First-principles data

Task: estimate the optB88-vdW result for an isolated sheet of monoclinic LiH2N (C2/c, #15) (1 layer thick).
Answer: conduction band minimum below the vacuum level 1.2 eV